{"compound": "orthorhombic Zr4Co", "space_group": "Ibam", "method": "HSE12s", "calculated band gap Eg [eV]": 0.00}
{"compound": "Sc2Ti2CBi2", "system": "(001) film, about 15 Å thick (on the ordered crystal's own axes), with Lu for the outermost Sc", "method": "r2SCAN", "calculated band gap Eg [eV]": 0.00}